{"compound": "Zr3PtSe8", "system": "nanosheet", "method": "DFT-PBE", "remark": "doubtful: it includes the strain energy of another functional's geometry", "mixing energy relative to isostructural PtSe2 and ZrSe2 sheets [meV per atom]": 68.54}